First-principles data

With PBE+D4, we obtain for KNaF2 (potassium sodium fluoride) in R-3m, rhombohedral a theoretical bandgap energy of 5.97 eV.
Calculations on ScInAl2N4 (scandium indium aluminum nitride) in I-4, tetragonal with hybrid DFT (HSE06) yield a theoretical bandgap energy of 3.79 eV.
With DFT (r2SCAN), we obtain for ZrGeO4 (zirconium germanate) in R-3m, rhombohedral a theoretical bandgap energy of 5.17 eV.
Calculations on wurtzite indium antimonide (+2.4% axial strain along [1-100] at fixed cross-section) with mBJ yield a theoretical bandgap energy of 0.00 eV. Experiment gives unstrained InSb (ZnS type, F-43m) a band gap of 0.17 eV (298 K).
Calculations on InP (indium phosphide) with PBE0@PBE yield a theoretical bandgap energy of 2.14 eV. In the lab, InP (F-43m) shows a band gap of 1.35 eV (300 K).
With DFT-PBE, we obtain for CsNaF2 (cesium sodium fluoride) in R-3m, rhombohedral a theoretical bandgap energy of 5.48 eV.
Calculations on LaAlGa2S6 in P4/mmm with DFT-PBE yield a theoretical bandgap energy of 0.00 eV.
Calculations on HfPbO4 (hafnium lead oxide) in P-4m2, tetragonal with hybrid DFT (HSE06) yield a theoretical bandgap energy of 1.35 eV.